Mg3Cd2Be5Te10 (P1), P on Te's site by r2SCAN+rVV10, against HSE06's band edges → ionisation energy of the P acceptor (EA − E_VBM) 0.54 eV, depth ΔE of the deepest defect level from the closer of Ec and Ev 0.54 eV